[PBE] Ti2TaNbCo12 (I4/mmm, #139) (remark: doubtful: it includes the strain energy of another functional's geometry): TiNbCo6–TiTaCo6 mixing energy (P4/mmm endmembers as reference) = 0.084 meV per atom